DFT results

At the PBEsol level, the band of the O-H stretch of weakly hydrogen-bonded OH bonded to Si (the higher in wavenumber of 2 such; one mode per cell) at the reacting site before the step Mg-O-H* + Hf(NMe2)4 → Mg-O-Hf(NMe2)3* + HNMe2 (earlier: MgCp2 binds at O-H and loses Cp as CpH, then H2O replaces the grafted group's Cp with OH, releasing CpH) on α-cristobalite SiO2(101) with 4.9 single silanols per nm² (1.6 nm² cell) (remark: not checked against measurements; other bonds also changed, which the equation doesn't show; rough, from few k-points) shows an IR intensity per cell summed over both in-plane directions of 450 km/mol.